Computed values

r²SCAN gives Sb on Y's site in cubic Y2O3 (Ia-3) (on the Y site with 6 O neighbours at a mean 2.28 Å, net spin 0 μB at charge 0 and 1 μB at charge -1, in a metastable form at charge -1) (remark: one charge is never the lowest (negative U); the host also self-traps holes; such values missed their lab check) an emission width at 0 K (hole capture at charge -1) of 0.47 eV.
DD-r2SCAN predicts that Rh on Ti's site in tetragonal SrTiO3 (I4/mcm) (net spin 2 μB at charge +1 and 1 μB at charge 0) (remark: depends on the cell's size; may include a distortion of the host itself; such values missed their lab check) has an emission width at 0 K (electron capture at charge +1) of 0.54 eV.